{"formula": "orthorhombic BeGePAs", "sg": "I2_12_12_1", "case": "neutral Be-on-As antisite (Be_As), periodic cell with 64 atoms", "xc": "DD-r2SCANH", "net spin moment of the cell [μB]": 1, "largest spin moment on one atom [μB]": 0.171}
{"formula": "α-rubidium telluride", "case": "(010) face, 5.5 Å thick film", "xc": "HISS", "computed smallest direct gap [eV]": 2.249}
{"formula": "tetragonal SrInN", "sg": "P4/nmm", "case": "(100) face, 3.8 Å thick film", "xc": "vdW-DF2", "ionization energy [eV]": 2.56}
{"formula": "triclinic InGa6Sb7", "sg": "P1", "case": "neutral In-on-Sb antisite (In_Sb) (site 7 of 7), 28-atom cell, μ_i = μ_i(pure element)", "xc": "DFT-r2SCAN", "remark": "doubtful", "defect formation energy [eV]": 1.40}
{"formula": "rhombohedral Mo3PtS4Te4", "sg": "R3m", "xc": "MVS", "density of states within about 0.4 eV of the Fermi level [states/eV per atom]": 0.280}
{"formula": "monoclinic NiVO4", "sg": "C2/c", "xc": "BLYP", "net moment [μB/atom]": 0.17}
{"formula": "tetragonal Ta8Mo", "sg": "I4/mmm", "xc": "PET-MAD-S 1.6 (machine-learned potential)", "bulk modulus [GPa]": 145}
{"formula": "triclinic strontium metasilicate", "sg": "P-1", "case": "Lu at the Sr position (Lu_Sr) (site 3 of 3), 1 out of 6", "xc": "mBEEF", "net spin moment of the cell [μB]": 1, "largest spin moment on one atom [μB]": 0.248}
{"formula": "monoclinic CsHgFCl2", "sg": "P2_1/m", "case": "(010) face, 9.0 Å thick film", "xc": "sX-LDA", "remark": "doubtful: it includes the strain energy of another functional's geometry", "surface energy [J/m2]": 0.23}
{"formula": "monoclinic CsRb3Ag2PAs", "sg": "Pm", "xc": "DFT-r2SCAN", "hole mass (harmonic mean over directions) [m_e]": 1.867, "energy of mixing from Cs4Ag2PAs and Rb4Ag2PAs in the Amm2 structure [meV/atom]": 5.664}
{"formula": "SrAgCu", "case": "(11-20) slab, approximately 11 Å thick", "xc": "DFT-r2SCAN", "remark": "doubtful", "density of states within about 0.2 eV of the Fermi level [states/eV per atom]": 0.401}
{"formula": "cubic Lu4CO3", "sg": "Pm-3m", "xc": "DFT-PBEsol", "computed band gap [eV]": 0.00}